When scandium substituting for hafnium in FeV3Hf2 (No. 166) (1 in every 8 substituted) is calculated with optB88-vdW (remark: doubtful: it includes the strain energy of another functional's geometry), the substitution energy is 0.6 eV.
When cadmium substituting for indium (12-fold site) in In4Rh2Sc3 (No. 174) (1 in every 12 substituted) is calculated with HSE06, the substitution energy is 0.7 eV.
We ran r2SCAN+rVV10 on Bi substituting for Te (site 4 of 4) in Pb4SnSTe4 (Cm) (1 in 12) and found that its substitution energy is 1.4 eV.
We ran SevenNet-l3i5 (machine-learned potential) on C substituting for O (4-fold site) in tetragonal SrTiO3 (I4/mcm) (1 in 24) and found that its substitution energy is 7.6 eV.
We ran rev-vdW-DF2 on zinc substituting for silicon in NiIrSi (No. 216) (1 in every 8 substituted) (remark: doubtful: it includes the strain energy of another functional's geometry) and found that its substitution energy is 2.7 eV.
When boron substituting for beryllium in Be2SrK2F8 (No. 166) (1 in every 8 substituted) is calculated with MACE-MPA-0 (machine-learned potential), the substitution energy is 2.4 eV.
We ran LDA on selenium substituting for oxygen in Sc2CaO4 (No. 141) (1 in every 16 substituted) (remark: doubtful: it includes the strain energy of another functional's geometry) and found that its substitution energy is 4.4 eV.
When carbon substituting for nitrogen (next to 3 W and 3 Y) in WYN2 (No. 62) (1 in every 16 substituted) is calculated with r2SCAN+D3(BJ)-ATM, the substitution energy is 2.0 eV.
We ran PBEsol on carbon substituting for nitrogen (next to 3 Hf and 3 V) in Ga2V3HfN2 (No. 156) (1 in every 8 substituted) and found that its substitution energy is 1.3 eV.
We ran PBEsol on lithium substituting for gold in δ-SnAu (1 in every 16 substituted) and found that its substitution energy is -0.4 eV.
We ran PBEsol on antimony substituting for germanium in TaGe2 (No. 153) (1 in every 18 substituted) and found that its substitution energy is 1.0 eV.
We ran PET-MAD-S 1.6 (machine-learned potential) on silver substituting for magnesium in YLaMg4 (No. 216) (1 in every 32 substituted) and found that its substitution energy is -0.2 eV.
We ran vdW-DF on phosphorus substituting for selenium in 1T-SnSe2 (1 in every 18 substituted) (remark: doubtful: it includes the strain energy of another functional's geometry) and found that its substitution energy is 1.7 eV.
We ran PET-MAD-S 1.6 (machine-learned potential) on zinc substituting for gallium in GaRh2Sc4 (No. 166) (1 in every 4 substituted) and found that its substitution energy is 0.6 eV.
When zirconium substituting for hafnium in TaHf2Ca3N6 (No. 12) (1 in every 6 substituted) is calculated with PET-OMat-S (machine-learned potential), the substitution energy is 0.3 eV.
When scandium substituting for tin in SnGa2CdAs4 (No. 121) (1 in every 5 substituted) is calculated with r2SCAN+rVV10 (remark: doubtful: it includes the strain energy of another functional's geometry), the substitution energy is -1.0 eV.
We ran LDA on F substituting for O (site 2 of 2) in NaHgPO4 (Cmcm) (1 in 16) (remark: doubtful: it includes the strain energy of another functional's geometry) and found that its substitution energy is 0.1 eV.
When gallium substituting for boron in AlB2-type ScB2 (1 in every 16 substituted) is calculated with rSCAN (remark: doubtful: it includes the strain energy of another functional's geometry), the substitution energy is 2.3 eV.
When silicon substituting for gallium (5-fold site) in Ga3NiPt4La2 (No. 21) (1 in every 9 substituted) is calculated with PBEsol, the substitution energy is -0.7 eV.
When lead substituting for silver in Tl2AgAsSe4 (No. 1) (1 in every 4 substituted) is calculated with PBEsol, the substitution energy is 0.1 eV.
When arsenic substituting for tellurium (site 1 of 2) in In4Te2SeS (No. 160) (1 in every 8 substituted) is calculated with SevenNet-0+D3(BJ) (machine-learned potential), the substitution energy is 0.8 eV.
When yttrium substituting for indium in hexagonal GaInO3 (1 in every 6 substituted) is calculated with rev-vdW-DF2 (remark: doubtful: it includes the strain energy of another functional's geometry), the substitution energy is -5.1 eV.
When oxygen substituting for nitrogen in Zr4N (No. 221) (1 in every 8 substituted) is calculated with r2SCAN, the substitution energy is -2.2 eV.
We ran rev-vdW-DF2 on arsenic substituting for sulfur (next to 3 Re) in SnRe3S4Te4 (No. 160) (1 in every 16 substituted) (remark: doubtful: it includes the strain energy of another functional's geometry) and found that its substitution energy is 1.2 eV.
When copper substituting for silver (6-fold site) in Ag2S (No. 63) (1 in every 16 substituted) is calculated with AM05 (remark: doubtful: it includes the strain energy of another functional's geometry), the substitution energy is -0.1 eV.
We ran r2SCAN on copper substituting for manganese in MnSe (No. 119) (1 in every 16 substituted) and found that its substitution energy is 2.0 eV.
When bismuth substituting for zinc in ilmenite-type ZnSiO3 (No. 148) (1 in every 8 substituted) is calculated with PBEsol+D3 (remark: doubtful: it includes the strain energy of another functional's geometry), the substitution energy is 5.7 eV.
We ran SCAN+rVV10 on Lu substituting for Y in YTaN2 (P63/mmc) (1 in 8) (remark: doubtful: it includes the strain energy of another functional's geometry) and found that its substitution energy is -0.2 eV.
When zinc substituting for copper in GaCuZrGe (No. 129) (1 in every 8 substituted) is calculated with r2SCAN, the substitution energy is 0.0 eV.
When platinum on a lattice site in rhombohedral Sb (No. 166) (1 in every 32 substituted) is calculated with r2SCAN+SOC (remark: doubtful: it includes the strain energy of another functional's geometry), the substitution energy is 0.2 eV.
We ran vdW-DF3-opt1 on germanium substituting for sulfur in 2H-TaS2 (No. 194) (1 in every 16 substituted) (remark: doubtful: it includes the strain energy of another functional's geometry) and found that its substitution energy is 2.8 eV.
When lutetium substituting for antimony in rhombohedral Sb2Te3 (1 in every 14 substituted) is calculated with PBEsol+D3(BJ) (remark: doubtful: it includes the strain energy of another functional's geometry), the substitution energy is -2.6 eV.